Computed values

[r2SCAN] orthorhombic Sr3In4Ge4 [Immm, No. 71]: number of 5s electrons per indium atom in filled states = 1.3, occupied In 5s band center relative to the Fermi level = -5.28 eV, number of 5p electrons per indium atom in filled states = 2.0, occupied In 5p band center relative to the Fermi level = -3.71 eV, number of 4s electrons per germanium atom in filled states = 1.6, occupied Ge 4s band center relative to the Fermi level = -8.14 eV